Computed values

Ca₂FeSbO₆ [P2₁/m, no. 11], (010) surface | r2SCAN | γ_surf: 1.3 J/m²
Bi₂Te₃ (bismuth telluride) [Pnma, no. 62], (301) surface | r2SCAN+rVV10 | γ_surf: 0.3 J/m²
La₃Nb₈O₂₄ [C2/m, no. 12], (421̄) surface | r2SCAN | γ_surf: 1.1 J/m²
La₂Pt₃Ge [R3̄m, no. 166], (0001) surface | r2SCAN | γ_surf: 1.0 J/m²
Nb₈Fe [Fmmm, no. 69], (001) surface | r2SCAN+rVV10 | γ_surf: 2.5 J/m²
α-quartz-type beryllium fluoride, (202̄1) surface | r2SCAN+U | γ_surf: 0.8 J/m²
AgCu2SbS4 [I-4], (102) surface | r2SCAN+rVV10 | γ_surf: 0.5 J/m²
SnBr₂ (tin(II) bromide) [Pnma, no. 62], (201) surface | r2SCAN+rVV10 | γ_surf: 0.2 J/m²
YCo₃Ni₂ [P6/mmm, no. 191], (213̄0) surface | r2SCAN | γ_surf: 2.0 J/m²
Sr4In2O7 [P21/c], (100) surface | r2SCAN | γ_surf: 0.6 J/m²
Mg₄Ti₃O₁₀ [Pbca, no. 61], (001) surface | r2SCAN | γ_surf: 1.2 J/m²
orthoferrite TbFeO₃, (001) surface | r2SCAN+U | γ_surf: 1.5 J/m²
NiAl₂ [Fm3̄m, no. 225], (110) surface, nonmagnetic calculation | r2SCAN | γ_surf: 1.6 J/m²
MgAs2O4 [P42/mbc], (100) surface | r2SCAN | γ_surf: 0.5 J/m²
CaAuIn₂ [Cmcm, no. 63], (170) surface | r2SCAN+rVV10 | γ_surf: 1.0 J/m²
La₂B₄O₉ [P1̄, no. 2], (110) surface | r2SCAN+rVV10 | γ_surf: 1.0 J/m²
K₃AuTe [Pnma, no. 62], (031) surface | r2SCAN | γ_surf: 0.2 J/m²
B2 FeRh [Pm-3m], (111) surface | r2SCAN | γ_surf: 2.4 J/m²
Ca₂FeMoO₆ [P2₁/c, no. 14], (113̄) surface | r2SCAN (remark: perhaps lowered by a distortion) | γ_surf: 1.1 J/m²
Hf₇TiO₁₆ [P1, no. 1], (010) surface | r2SCAN | γ_surf: 1.4 J/m²
Zr₄Ga₂S [C2/m, no. 12], (311̄) surface | r2SCAN | γ_surf: 1.4 J/m²
Fe₄Ge [I4/m, no. 87], (231) surface | r2SCAN | γ_surf: 2.0 J/m²
γ-sulfur trioxide trimer, (201) surface | r2SCAN+rVV10 | γ_surf: 0.1 J/m²
KCdScTe₃ [Cmcm, no. 63], (011) surface | r2SCAN+rVV10 | γ_surf: 0.4 J/m²
Zr₃Sb [I4̄, no. 82], (110) surface | r2SCAN | γ_surf: 1.4 J/m²
MgB₄ (magnesium tetraboride) [Pnma, no. 62], (101) surface | r2SCAN | γ_surf: 2.1 J/m²
Ca₂Y₂Al₄O₁₁ [Cm, no. 8], (010) surface | r2SCAN | γ_surf: 1.4 J/m²
Ag₂InGaO₄ [C2/m, no. 12], (111) surface | r2SCAN | γ_surf: 0.7 J/m²
MnPd₄Au₃ [I4/mmm, no. 139], (112) surface | r2SCAN | γ_surf: 1.5 J/m²
BaSr₃Bi₂O [I4mm, no. 107], (110) surface | r2SCAN+rVV10 | γ_surf: 0.7 J/m²
scheelite-type CaZnF₄, (213) surface | r2SCAN | γ_surf: 0.7 J/m²
SrAl4O7 [C2/c], (100) surface | r2SCAN+rVV10 | γ_surf: 1.8 J/m²